Computed values

## isolated slab with 2 metal-atom layers built from bulk ferroelectric Pca21 Hf$_{0.5}$Zr$_{0.5}$O$_2$ in the (111) orientation, [001] polar axis, Hf and Zr on alternating atomic planes, H$_2$O adsorbed on both surfaces at 4 per 45 Å² each
r2SCAN+rVV10 results
remark: not checked against measurements
polar displacement at the film center normalized to the bulk value (along the bulk polar direction): 73 %
modulus of the in-plane polar displacement u$_{IP}$ (cations relative to anions, slab centre): 0.221 angstrom
out-of-plane cation displacement relative to the anions at the slab centre (towards the positive face): 0.050 angstrom

## isolated slab with 6 metal-atom layers built from bulk ferroelectric Pca21 ZrO$_2$ in the (010) orientation, bulk P along [001], 2 surface oxygen per face per 27 Å² cell replaced, each by 2 fluorine atoms
r2SCAN+rVV10 results
remark: not checked against measurements; it may have no barrier to the lower form; only metastable
polar displacement at the film center normalized to the bulk value (along the bulk polar direction): 88 %
modulus of the in-plane polar displacement u$_{IP}$ (cations relative to anions, slab centre): 0.254 angstrom
abs. OOP polar displacement, cations vs. anions, film center: 0.005 angstrom